Calculated properties

[Ag(C₂H₈N₂)₂]⁺(aq) (roughly tetrahedral, singlet, ligand bound by 4 amine N; ligand, in any protonation state: ethylenediamine) was studied in ωB97M-V/SMD//B3LYP-D4 with 12 explicit outer waters, where its combined IAO charge of all outer-sphere H2O molecules equals -0.02 e.
[Zn(CH₂N₅)₂(OH)(H₂O)]⁻ in aqueous solution (tetrahedral, singlet, ligand bound by 2 ring N; ligand, in any protonation state: 5-aminotetrazolate) was studied in ωB97M-V/SMD//B3LYP-D4 with 12 explicit outer waters, where its combined IAO charge of all outer-sphere H2O molecules equals -0.43 e.
Within ωB97M-V/SMD//B3LYP-D4 with 12 explicit outer waters, [Sn(C₂O₄)(OH)₃(H₂O)]⁻ in aqueous solution (octahedral, singlet, ligand bound by 2 carboxyl O; ligand, in any protonation state: oxalate) is found to have a combined IAO charge of all outer-sphere H2O molecules of -0.16 e.
[Au(C₂H₃O₂)₂]⁻ in aqueous solution (linear, singlet, ligand bound by 2 carboxyl O; ligand, in any protonation state: acetate) was studied in ωB97M-V/SMD//B3LYP-D4 with 12 explicit outer waters, where its combined IAO charge of all outer-sphere H2O molecules equals -0.31 e.
the [Te(C₄H₂O₆)(OH)₄]²⁻ anion in water (octahedral, singlet, ligand bound by 2 alcohol O; ligand, in any protonation state: L-tartrate) was studied in ωB97M-V/SMD//B3LYP-D4 with 12 explicit outer waters, where its combined IAO charge of all outer-sphere H2O molecules equals -0.48 e.
Within ωB97M-V/SMD//B3LYP-D4 with 12 explicit outer waters, [Co(NH₂OH)₃(H₂O)₃]²⁺(aq) (octahedral, quartet, ligand bound by 1 O on N and 2 amine N, protonated at O on N ×2 and amine N; ligand, in any protonation state: hydroxylamine) is found to have a combined IAO charge of all outer-sphere H2O molecules of 0.32 e.
Within ωB97M-V/SMD//B3LYP-D4 with 12 explicit outer waters, the [Au(SO₄)₂]³⁻ trianion in the aqueous phase (linear, singlet, ligand bound by 2 sulfuryl O; ligand, in any protonation state: sulfate) is found to have a combined IAO charge of all outer-sphere H2O molecules of -0.64 e.
[Pb(C₂H₅O₇P₂)(H₂O)₃]⁻ in aqueous solution (roughly square pyramidal, singlet, ligand bound by 2 phosphoryl O, protonated at alcohol O and phosphoryl O; ligand, in any protonation state: 1-hydroxyethane-1,1-diphosphonate) was studied in ωB97M-V/SMD//B3LYP-D4 with 12 explicit outer waters, where its combined IAO charge of all outer-sphere H2O molecules equals -0.23 e.
[Cd(C₂HO₄)(H₂O)₅]⁺(aq) (octahedral, singlet, ligand bound by 1 carboxyl O, protonated at carboxyl O; ligand, in any protonation state: oxalate) was studied in ωB97M-V/SMD//B3LYP-D4 with 12 explicit outer waters, where its combined IAO charge of all outer-sphere H2O molecules equals 0.36 e.
[Cr(C₆H₄O₂)₂(H₂O)₂]⁻ in aqueous solution (octahedral, quartet, ligand bound by 4 phenolic O; ligand, in any protonation state: catecholate) was studied in ωB97M-V/SMD//B3LYP-D4 with 12 explicit outer waters, where its combined IAO charge of all outer-sphere H2O molecules equals -0.22 e.
Within ωB97M-V/SMD//B3LYP-D4 with 12 explicit outer waters, [Ce(C₇H₅O₂)(H₂O)₇]²⁺(aq) (capped square antiprismatic, doublet, ligand bound by 2 carboxyl O; ligand, in any protonation state: benzoate) is found to have a combined IAO charge of all outer-sphere H2O molecules of 0.42 e.
aqueous [Bi(H2PO4)2(H2O)4]⁺ (pentagonal pyramidal, singlet, ligand bound by 2 phosphoryl O, protonated at phosphoryl O ×4; ligand, in any protonation state: phosphate) was studied in ωB97M-V/SMD//B3LYP-D4 with 12 explicit outer waters, where its combined IAO charge of all outer-sphere H2O molecules equals 0.46 e.
the [WO₃(C₂H₃NO₂)(H₂O)]²⁻ anion in water (octahedral, singlet, ligand bound by 1 O on N and 1 carbonyl O; ligand, in any protonation state: acetohydroxamate) was studied in ωB97M-V/SMD//B3LYP-D4 with 12 explicit outer waters, where its combined IAO charge of all outer-sphere H2O molecules equals -0.55 e.
Within ωB97M-V/SMD//B3LYP-D4 with 12 explicit outer waters, the water-solvated [Hf(C₄H₅NO₄)(OH)₂(H₂O)₃] complex (dodecahedral, singlet, ligand bound by 1 amine N and 2 carboxyl O; ligand, in any protonation state: iminodiacetate) is found to have a combined IAO charge of all outer-sphere H2O molecules of -0.04 e.
Within ωB97M-V/SMD//B3LYP-D4 with 12 explicit outer waters, [Pb(C₄H₃O₆)(H₂O)₂]⁻ in aqueous solution (square pyramidal, singlet, ligand bound by 1 alcohol O, 1 alcohol OH and 1 carboxyl O, protonated at coordinated alcohol O; ligand, in any protonation state: L-tartrate) is found to have a combined IAO charge of all outer-sphere H2O molecules of -0.40 e.
[Hf(C₇H₄O₃)(H₂O)₆]²⁺(aq) (square antiprismatic, singlet, ligand bound by 1 carboxyl O and 1 phenolic O; ligand, in any protonation state: salicylate) was studied in ωB97M-V/SMD//B3LYP-D4 with 12 explicit outer waters, where its combined IAO charge of all outer-sphere H2O molecules equals 0.74 e.